First-principles data

With LAK on r2SCAN geometries, we obtain for an H atom (neighbours Zn at 1.68 Å (which has 4 O), Ga at 1.73 Å (5 O); nearest O at 2.53 and 2.54 Å) at interstitial H (charge -1; as H on metal; nearest metals Zn at 1.7 Å, Ga at 1.7 Å, Zn at 2.8 Å, Ga at 3.1 Å and Ga at 3.1 Å) in amorphous Ga-Zn mixed oxide with a molar Ga-to-Zn ratio of 5:1 (remark: such values missed their lab check, which had only other elements; a learned potential made the glass; usually not the lowest form at this charge; the sign means little, as η is near 1) a ²H quadrupolar coupling constant (C_Q) of 0.047 MHz and a quadrupolar asymmetry parameter η$_{Q}$ of 0.91. With HSE06 on r2SCAN geometries, we obtain for an H atom (neighbours In at 1.88 Å (which has 4 O), In at 2.21 Å (5 O); nearest O at 2.50 and 2.65 Å) at an O vacancy holding two H (charge 0; as two H on metals; the missing O was bonded to 4 In; nearest metals In at 2.2 Å, In at 2.2 Å, In at 2.3 Å, In at 2.4 Å and Ga at 3.7 Å) in amorphous In-Ga mixed oxide with a molar In-to-Ga ratio of 2:1 (remark: such values missed their lab check, which had only other elements; a learned potential made the glass) a ²H quadrupolar coupling constant (C_Q) of 0.036 MHz and a quadrupolar asymmetry parameter η$_{Q}$ of 0.44. Calculations on an H atom (of a hydroxyl; nearest O at 0.973 and 2.23 Å; its O has Ga at 1.93 Å (which has 4 O), In at 2.33 Å (6 O), In at 2.60 Å (6 O)) at interstitial H (charge +1; as a hydroxyl; nearest metals Ga at 2.4 Å, Zn at 2.7 Å, In at 2.7 Å, Ga at 2.8 Å and In at 3.2 Å) in non-crystalline In–Ga–Zn oxide with [In]:[Ga]:[Zn] = 3:2:1 with HSE06 on r2SCAN geometries (remark: such values missed their lab check, which had only other elements; a learned potential made the glass) yield a ²H quadrupolar coupling constant (C_Q) of 0.279 MHz and a quadrupolar asymmetry parameter η$_{Q}$ of 0.04. With DFT-r2SCAN, we obtain for an H atom (neighbours Ga at 1.54 Å (which has 3 O), Zn at 2.20 Å (4 O); nearest O at 2.65 and 2.67 Å) at an O vacancy holding two H (charge 0; as two H on metals; the missing O was bonded to 2 Ga and 1 Zn; nearest metals Ga at 1.7 Å, Zn at 2.6 Å, Ga at 2.6 Å, Ga at 3.1 Å and Ga at 3.1 Å) in non-crystalline In–Ga–Zn oxide with [In]:[Ga]:[Zn] = 1:2:1 (remark: such values missed their lab check, which had only other elements; a learned potential made the glass; includes a lasting rearrangement of the glass) a ²H quadrupolar coupling constant (C_Q) of 0.086 MHz and a quadrupolar asymmetry parameter η$_{Q}$ of 0.06. Calculations on an H atom (of a hydroxyl; nearest O at 0.968 and 2.73 Å; its O has Zn at 2.05 Å (which has 4 O), Zn at 2.08 Å (4 O), In at 2.48 Å (5 O)) at an O vacancy holding two H (charge +2; as one H on metal and a hydroxyl; the missing O was bonded to 1 In, 1 Ga and 2 Zn; nearest metals Ga at 1.9 Å, Zn at 2.0 Å, In at 2.6 Å, Ga at 3.3 Å and Zn at 3.5 Å) in amorphous In-Ga-Zn oxide (In:Ga:Zn = 1:1:4) with LAK on r2SCAN geometries (remark: such values missed their lab check, which had only other elements; a learned potential made the glass; the structure isn't a minimum in HSE06) yield a ²H quadrupolar coupling constant (C_Q) of 0.301 MHz and a quadrupolar asymmetry parameter η$_{Q}$ of 0.05. With DFT-r2SCAN, we obtain for an H atom (of a hydroxyl; nearest O at 1.035 and 1.44 Å; its O has Ga at 1.89 Å (which has 4 O), Ga at 2.00 Å (4 O)) at an O vacancy holding two H (charge +2; as one H on metal and a hydroxyl; the missing O was bonded to 3 Ga; nearest metals Ga at 1.8 Å, Ga at 1.8 Å, Ga at 2.3 Å, Ga at 2.9 Å and Ga at 3.3 Å) in amorphous Ga$_{2}$O$_{3}$ (a-Ga$_{2}$O$_{3}$) (remark: such values missed their lab check, which had only other elements; a learned potential made the glass) a ²H quadrupolar coupling constant (C_Q) of 0.127 MHz and a quadrupolar asymmetry parameter η$_{Q}$ of 0.16. Calculations on an H atom (of a hydroxyl; nearest O at 0.989 and 1.63 Å; its O has Ga at 1.85 Å (which has 5 O), Zn at 1.94 Å (4 O)) at an O vacancy holding two H (charge +2; as one H on metal and a hydroxyl; the missing O was bonded to 3 Ga and 1 Zn; nearest metals Ga at 1.8 Å, Ga at 2.0 Å, Ga at 2.4 Å, Zn at 2.7 Å and Ga at 3.5 Å) in non-crystalline In–Ga–Zn oxide with [In]:[Ga]:[Zn] = 1:4:1 with HSE06 on r2SCAN geometries (remark: such values missed their lab check, which had only other elements; a learned potential made the glass) yield a ²H quadrupolar coupling constant (C_Q) of 0.211 MHz and a quadrupolar asymmetry parameter η$_{Q}$ of 0.09. With LAK on r2SCAN geometries, we obtain for an H atom (of a hydroxyl; nearest O at 0.976 and 1.97 Å; its O has In at 2.09 Å (which has 6 O), In at 2.19 Å (5 O)) at interstitial H (charge +1; as a hydroxyl; nearest metals Zn at 2.5 Å, In at 2.6 Å, In at 2.6 Å, In at 3.3 Å and Zn at 3.4 Å) in non-crystalline In–Ga–Zn oxide with [In]:[Ga]:[Zn] = 4:1:1 (remark: such values missed their lab check, which had only other elements; a learned potential made the glass) a ²H quadrupolar coupling constant (C_Q) of 0.260 MHz and a quadrupolar asymmetry parameter η$_{Q}$ of 0.07.